Computed values

According to PBEsol, Y2Ni8SnGe [Immm] has a bulk modulus of 157 GPa.
According to HSE06, Zr2TiRh3 [P4/mmm] (remark: doubtful: it includes the strain energy of another functional's geometry) has an energy of formation of -0.91 eV per atom.
At the vdW-DF3-opt2 level, tetragonal BeHgS2 [No. 115] shows a mean electron mass of 0.15 electron masses.
According to rev-vdW-DF2, tetragonal AgZnZr2 [No. 123] has a lowest optical phonon at the zone centre (negative if imaginary) of 102.1 cm⁻¹.
At the EV93 level, triclinic AlCaGa3O7 [No. 1] (-1% uniaxial strain along [010]) shows a theoretical band gap of 3.55 eV.
According to RS-DDH, tetragonal AlNaO4Si [No. 82] has a theoretical band gap of 9.00 eV.
According to r2SCAN, chalcopyrite CuGaSe2 [I-42d] has an elastic constant C33 of 97.77 GPa, an elastic constant C44 of 43.92 GPa, a Poisson's ratio (Hill average) of 0.299, a longitudinal speed of sound in a polycrystal of 4.519 km/s, a transverse speed of sound in a polycrystal of 2.419 km/s and an elastic Debye temperature of 287.8 K. In the lab, it shows a Debye temperature of 280 K (chalcopyrite).
At the r2SCAN level, tetragonal Co4LaLu3Si4 [No. 107] shows an energy of formation of -0.67 eV per atom.
At the PBEsol level, orthorhombic HfMo3V2 [No. 65] shows a resistivity at 300 K of 13.9 μΩ cm.
According to MS1, orthorhombic AsIn2O8W [No. 65] has a density of states within about 0.4 eV of the Fermi level of 0.102 states/eV per atom.
According to SOGGA, orthorhombic CsF7LaLu [No. 38] has a theoretical smallest direct gap of 6.123 eV.
At the HSE06 level, triclinic AlHgSeTe3Tl [No. 1] (remark: without LO-TO splitting) shows a top optical phonon of 344 cm⁻¹.
At the BLYP level, tetragonal AuK5O2Te [No. 123] shows a mean electron mass of 1.00 electron masses.
At the r2SCAN level, monoclinic Al3Ga3InP4Sb3 [No. 8] (-3% biaxial strain in the (001) plane) shows an energy relative to the unstrained cell of 18.49 meV/atom and a mean in-plane stress, positive in tension of -4.159 GPa.
At the HSE06 level, tetragonal Ge2V [No. 139] (+3.6% shear strain between [001] and [110]) shows a theoretical band gap of 0.00 eV.
According to HSEsol, tetragonal FeNi5 [No. 123] has a volume of 10.7 Å³ per atom.
According to MACE-MPA-0 (machine-learned potential), orthorhombic Co2Fe2MnSc [No. 44] has a transverse speed of sound in a polycrystal of 2.893 km/s and an elastic Debye temperature of 405.3 K.
According to vdW-DF3-opt1, trigonal AlCNSi [No. 156] (+1.5% biaxial strain in the (11-20) plane) has an energy relative to the unstrained cell of 6.690 meV/atom and a mean in-plane stress, positive in tension of 6.876 GPa.
According to PET-MAD-S 1.6 (machine-learned potential), rhombohedral CaHSbZn [No. 166] has a volume of 20.8 Å³ per atom.
At the PET-OMat-S (machine-learned potential) level, monoclinic Co3FeMn2Si6 [No. 12] shows a shear modulus (Hill average) of 97.85 GPa, a Young's modulus (Hill average) of 256.3 GPa, a highest zone-centre vibration of the computed cell of 390.2 cm⁻¹, an energy of mixing from MnCoSi2 and FeCoSi2 in the P4/mmm structure of -9.242 meV/atom, a Poisson's ratio (Hill average) of 0.310 and a longitudinal speed of sound in a polycrystal of 7.323 km/s.
According to PET-OMat-S (machine-learned potential), triclinic CdHg2Se6Zn3 [No. 1] has a transverse speed of sound in a polycrystal of 1.812 km/s and an elastic Debye temperature of 201.7 K.
According to r²SCAN+D3(BJ), trigonal Mo3Se7TaTe [No. 156] (at 4.5 GPa) has a volume of 19.8 Å³ per atom.
According to PBEsol, Nb10CoRh [C2/m] (-1.5% biaxial strain in the (100) plane) has a theoretical band gap of 0.00 eV.
According to r2SCAN, orthorhombic Bi3Eu2 [No. 71] has a lowest optical phonon at the zone centre (negative if imaginary) of 37.07 cm⁻¹.